Calculated properties

crystal	space group	system	functional	remark	result
pristine (100) facet of TiN	-	one impact of a neutral 25 eV Xe atom, incident along the normal, on a line that passes 1.08 Å from N at the top and 1.12 Å from Ti 0.2 Å below the top, slab at 0 K, at the moment of the greatest force on the projectile	PBEsol on r²SCAN geometries	not checked against measurements; one trajectory, not a mean	potential energy (relative to the slab at rest and the projectile far away) 9.97 eV
a-In–Ga–Zn–O with cation ratio In:Ga:Zn = 1:2:1	-	Zn atom (bonded to 3 O; to 4 O without the defect; 3.24 Å from the defect) at an O vacancy (charge +2; the missing O was bonded to 2 Ga and 1 Zn; nearest metals Ga at 1.9 Å, Zn at 2.3 Å, Ga at 2.6 Å, Zn at 3.2 Å and Zn at 3.2 Å)	DFT-r2SCAN	such values missed their lab check; a learned potential made the glass	quadrupole coupling C_Q of ⁶⁷Zn 52.8 MHz; field-gradient asymmetry η 0.14
hydroxylated α-Al2O3(0001) (15.3 bridging OH/nm²)	-	N atom (in NH; bonded to H, and to O of the surface; donating an H bond to O) of reacted atomic N (turned into NH (with H from the slab, on O)), coverage 0.73 per nm²	r²SCAN ΔSCF on r²SCAN+rVV10 geometries	not checked against measurements; other products may be lower; less sure, as electrons probably drifted into a level that the hole pulls down; about the mean of a spin-split line	core-level N 1s binding-energy shift (relative to N bonded to 3 H in gaseous NH3) -1.80 eV; final-state (screening) part of the N 1s shift (relative to N bonded to 3 H in gaseous NH3) -2.55 eV
CH3C(CH)(CH2)NH2/Pt(111)	-	-	optB88-vdW//rev-vdW-DF2	the same calculation in rev-vdW-DF2 missed its lab check	formation energy (against CH4(g), NH3(g) and H2(g)) 2.75 eV
SiICH3* → SiCH3* + I* on the Si/Ti-terminated C54-TiSi2(131) surface (lattice parameters a < b < c)	-	-	harmonic transition-state theory on RPBE//rev-vdW-DF2	-	log10 of the forward rate constant in s⁻¹ (200 °C) 11.4; log10 of the forward rate constant in s⁻¹ (300 °C) 11.5; log10 of the forward rate constant in s⁻¹ (400 °C) 11.6; log10 of the backward rate constant in s⁻¹ (300 °C, per site at unit coverages) 2.5
Ru(0001), with a quarter layer of O in hcp hollows (2×2)	-	gain peak (mostly the C-H stretch of CH bonded to two C and Ru; the lower in wavenumber of 2 such) in the infrared difference spectrum (after less before, reacting groups only, field normal to the surface, 20 cm-1 line width) of the step RuCp2 → Ru(C5H5)* + C5H5*, 1.0 nm² cell	r²SCAN+rVV10	not checked against measurements; the product may have lower forms	infrared intensity gained (per cell, as that of one line of the same height) 1.0 km/mol
AlI3 on Al-terminated Al3Ta(110) with a preadsorbed CH3O density of 8.6 × 10¹⁴ cm⁻²	-	1.4 nm² cell	r²SCAN+rVV10//rev-vdW-DF2	the same calculation in rev-vdW-DF2 missed its lab check on clean surfaces; an adsorbed state may be short-lived; the layer has a lower arrangement that the search missed; it binds differently on the clean surface	change in adsorption energy from the clean surface (positive if weaker) 2.13 eV
hydrogenated amorphous carbon (a-C:H) with 36% H (modelled as C96H54)	-	reaction C=C + HCl → C(Cl)-CH of one molecule with one C=C bond, at one 1.36 Å bond picked as typical, with the attacked C bonded to 3 C, and the double bond's other C to 3 C at angles of 117° and 117° to the bond	rev-vdW-DF2 on r²SCAN+rVV10 geometries	the same calculation in r2SCAN+rVV10 missed its lab check on reaction energies; the glass is a bond-switching model	reaction energy (from the free gas and the empty glass, negative if favourable) 1.21 eV
a-In2O3	-	O atom (neighbours In at 2.11 Å (which has 5 O), In at 2.18 Å (5 O), In at 2.27 Å (6 O), In at 2.27 Å (6 O); 2.71 Å from the defect) at an O vacancy (charge 0; the missing O was bonded to 4 In; nearest metals In at 2.0 Å, In at 2.1 Å, In at 2.3 Å, In at 2.8 Å and In at 3.4 Å), 1 eV broadening, energy scale calibrated to ZnO's measured peak	r²SCAN with half a core hole	not checked against measurements; a learned potential made the glass; the structure isn't a minimum in HSE06; it may ionize in a larger cell	peak cross-section of the O K-edge absorption (1st of 2 peaks) 1.28 Mb; peak cross-section of the O K-edge absorption (2nd of 2 peaks) 0.86 Mb
HfO2	Pca21	Zr on Hf's site next to interstitial H, charge +1, C1 symmetry, local vibrational mode: the 2nd highest of 3, a bend or wag of H across its bond to O	PBEsol at r²SCAN's lattice	-	harmonic wavenumber 933 cm-1
(10-14)-oriented MnCl2 surface	-	reaction Mn* + 2 Cl* + 2 SMe2(g) → Mn vacancy + MnCl2(SMe2)2(g) at a top Mn atom (originally bonded to 5 Cl), 1.58 nm² cell	rev-vdW-DF2//r²SCAN+rVV10	not checked against measurements	overall reaction energy per atom removed 0.60 eV
single gas-phase pair of neutral Cr and Y atoms	-	lowest electronic state found, head-on collision, by centre-of-mass energy	scalar-relativistic CCSD(T)	not checked against measurements; a point of its curve is missing	distance of closest approach (at 10 eV) 1.488 Å
Hf0.5Zr0.5O2/SiO2 on Si(001)	-	O atom (bonded to 3 Zr at 2.07 to 2.38 Å and 1 Hf at 2.15 Å; 2.4 Å from the defect's centre; 2.7 Å into the amorphous Hf0.5Zr0.5O2 from the SiO2/Hf0.5Zr0.5O2 interface nearest the channel's lower face) at an O vacancy (charge 0; 0.9 Å into the amorphous Hf0.5Zr0.5O2 from the SiO2/Hf0.5Zr0.5O2 interface nearest the channel's lower face) in a stack	r²SCAN ΔSCF on HSE06 geometries	atoms' shifts narrowly missed their lab check; one small model of the interface; a final state kept from drawing electrons into an empty level; includes this model's interface dipole	core-level O 1s binding-energy shift (relative to the mean line inside the amorphous SiO2 on the channel's upper face without the defect) -1.08 eV
CH3CH2CH2CH2 adsorbed on Al/Cu-terminated θ-CuAl2(101)	-	-	RPBE//rev-vdW-DF2	the same calculation in rev-vdW-DF2 missed its lab check	formation energy (against CH4(g) and H2(g)) 3.16 eV
diffusion of the pair of substitutional Ge and a vacancy on Ru sites along the Σ3 (112)[1-10] symmetric tilt grain boundary in CsCl-type RuAl	-	-	DFT-PBEsol	not checked against measurements; the defect's lowest form includes an antisite, and might come apart	segregation energy from the same defect in bulk RuAl (negative if bound) -1.08 eV
non-crystalline In-Ga oxide of metal composition In:Ga = 3:1	-	O atom (of a hydroxyl; neighbours Ga at 2.08 Å (which has 6 O), In at 2.14 Å (5 O), Ga at 2.16 Å (5 O); H at 0.992 Å; 0.99 Å from the defect) at interstitial H (charge +1; as a hydroxyl; nearest metals In at 2.6 Å, Ga at 2.6 Å, Ga at 2.7 Å, In at 2.9 Å and In at 2.9 Å), 1 eV broadening, energy scale calibrated to ZnO's measured peak	r²SCAN with half a core hole	such values missed their lab check; a learned potential made the glass	onset of the O K-edge absorption (where the cross-section reaches 0.25 Mb) 533.94 eV; centroid of the O K-edge absorption (over 528 to 548 eV) 540.20 eV; peak energy of the O K-edge absorption (1st of 4 peaks) 536.3 eV; peak energy of the O K-edge absorption (2nd of 4 peaks) 538.5 eV; peak energy of the O K-edge absorption (3rd of 4 peaks) 540.3 eV; peak energy of the O K-edge absorption (4th of 4 peaks) 544.2 eV
single Nb atom on free-standing monolayer 1H-MoSe2 with a V_MoSe3 vacancy complex (one Mo and three neighbouring Se, cut from the upper face)	-	where it lands from below	r²SCAN+rVV10	-	Bader charge of Nb 1.17 e; Hirshfeld moment of Nb 0.05 μB; net spin moment 1 μB; shortest Nb-Se distance 2.49 Å; shortest Nb-Mo distance 3.03 Å
isolated TiO2(101) slab of 6 cation layers cleaved from bulk anatase (I41/amd)	-	2×1 cell, bare, doped with 2 In for Ti and 1 O vacancy per 39 Å² cell, dopants in the outermost cation layer	r²SCAN on r²SCAN+rVV10 geometries	the same calculation in r2SCAN+rVV10 missed its lab check	segregation energy from the film's middle (negative if favorable) -0.219 eV per In
gaseous La(NMe2)3⁻	-	doublet, anion of: tris(dimethylamido)lanthanum	ωB97X-D3(BJ)	-	zero-point energy 6.539 eV
a-In–Ga–Zn–O with cation ratio In:Ga:Zn = 5:1:6	-	O atom (bonded to 2 In and 2 Zn; 3.13 Å from the defect) at an O vacancy with one H 2.7 Å away (charge -1; as H on metal; the missing O was bonded to 2 In and 2 Zn; the metals nearest to the vacant site are In at 1.7 Å, Zn at 1.9 Å, In at 2.0 Å, Zn at 2.7 Å and Ga at 3.6 Å)	DFT-r2SCAN	such values missed their lab check; a learned potential made the glass; it may ionize in a larger cell; metals trap two of the electrons, and in HSE06 such forms are almost never as stable as charge +1	quadrupole coupling C_Q of ¹⁷O 1.96 MHz; field-gradient asymmetry η 0.67
a shorted capacitor of polar (Pca21) Hf0.5Zr0.5O2 (001) between Nb-ended NbN(111) electrodes	-	8 cation planes thick, ordered alloy, rock-salt NbN strained to fit the film, abrupt single-domain model, polarization counted from cubic fluorite, polarized from bottom to top, with one O moved from the film's outermost layer into the electrode at the top interface, one per 79 Å², neutral cell, planes counted from the interface that the polarization points away from	r²SCAN+rVV10	not checked against measurements; an electrode reconstructed	defect-induced band shift relative to the Fermi level in cation plane 7 0.24 eV; defect-induced band shift relative to the Fermi level in cation plane 8 0.34 eV
the gas-phase ligand exchange Ta(N(CH3)2)5 + SiH2Cl2 → TaH(N(CH3)2)4 + SiHCl2N(CH3)2	-	-	ωB97M-V//ωB97X-D3(BJ)	not checked against measurements	transition-state enthalpy at 298 K (relative to the separated reactants, singlet path, step 1 of 2) 4.9 kJ/mol
wurtzite-type GaN with zinc substituted on 8.33% and zirconium on 8.33% of the cation sites	-	(0001) film at -2% biaxial strain, one quasi-random Ga40Zn4Zr4N48 cell, lowest unconstrained path found for polarization reversal in 48 formula units	HSE06 on r²SCAN+rVV10 geometries	not checked against measurements	switching barrier 103.8 meV per formula unit
p(2×2) asymmetric-dimer reconstruction of clean Ge(100)	-	N atom (in C8H24N4Ta; bonded to 2 C and Ta; N-C 1.44 to 1.46 Å, N-Ta 2.00 Å; one of 3 alike) of reacted Ta(NMe2)5 (split into C8H24N4Ta (on Ge) and C2H6N (on Ge)), coverage 0.78 per nm²	PBEsol ΔSCF on r²SCAN+rVV10 geometries	not checked against measurements; other products may be lower	core-level N 1s binding-energy shift (relative to N bonded to 2 C and Ta in gaseous Ta(NMe2)5, a mean over 5 such atoms) 0.11 eV
2H-moly disulfide	-	chlorine dopant on a sulfur site neighboring a nitrogen dopant on a sulfur site, 2H polytype, at the measured lattice, charge -1, Cs symmetry, local vibrational mode: the highest of 4	DFT-r2SCAN	-	harmonic wavenumber 601 cm-1; harmonic wavenumber (¹⁵N in place of ¹⁴N at the defect's N) 582 cm-1
the reaction CHC* → CH* + C* on Al-terminated Ni2Al3(10-11)	-	-	rev-vdW-DF2	-	C-C distance in the transition state (breaking bond) 1.99 Å; magnitude of the transition state's imaginary frequency (rigid slab) 339 cm-1; net Bader charge on the adsorbate in the transition state -3.59 e; zero-point correction to the forward barrier -0.05 eV
hydroxylated α-cristobalite SiO2(101) (single silanols, 4.9 OH/nm²)	-	band of the rock of CH3 bonded to Si (the highest in wavenumber of 3 such; 3 modes per cell) at the reacting site before the step O-SiMe3* + MoO2Cl2 → O-MoO2Cl* + SiMe3Cl (earlier: SiMe3(NMe2) binds at O-H and loses NMe2 as HNMe2), 1.6 nm² cell	DFT-PBEsol	such values missed their lab check in r2SCAN+rVV10	harmonic wavenumber (intensity-weighted mean) 830 cm-1
(111) face of bare gold	-	ordered monolayer of the phosphonic acid C12H24F3O3P (R-PO(OH)2 → RPO3H* + ½ H2, R = 12,12,12-trifluorododecyl)	r²SCAN+rVV10 on rev-vdW-DF2 geometries	not checked against measurements; without the herringbone reconstruction; a small difference, which magnifies errors	reaction energy per added molecule (on going from 3.43 to 3.92 per nm², negative if favourable) -1.7 eV; reaction energy per added molecule (on going from 3.92 to 4.58 per nm², negative if favourable) -2.2 eV
Y/H co-substituted polar orthorhombic HfO2, Y at 3.12% of the cation sublattice and H at 1.56% of the anion sublattice	-	stress-free, one quasi-random Hf31YO63H cell	DFT (LDA)	not checked against measurements	Hill bulk modulus 235 GPa; Hill shear modulus 117 GPa
interstitial H near the interface of Al2O3 on cation-terminated In0.5Ga0.5As(001)	-	4.3 Å into the In0.5Ga0.5As from interface 1, the upper cation-terminated (001) face of In0.5Ga0.5As against Al2O3, bonded to 1 As at charge +1, bonded to 1 Ga at charge -1	DFT-HSE06	one site in one model; shallow levels aren't counted; its depth differs with its charge	stable charge across the gap of In0.5Ga0.5As 1 e
Si(111) with each top Si singly capped by OH, 5.2 OH per nm² of which are replaced by Cl	-	removal of one surface atom as SiCl2(g), 1.15 nm² cell	r²SCAN+rVV10	not checked against measurements; an upper bound	removal energy (at the easiest site found, with any ligands taken from the surface) 5.94 eV
an As vacancy near the interface of pseudomorphic Al0.25Ga0.75As on GaAs(001)	-	9.2 Å into the GaAs from interface 1, at a site bonded to 4 Ga	DFT-HSE06	one site in one model	net spin moment (charge state +2) 1 μB; shortest distance across the vacancy, Ga-Ga (charge state +2) 4.23 Å; largest Hirshfeld spin of one atom, on Ga (charge state +2) 0.21 μB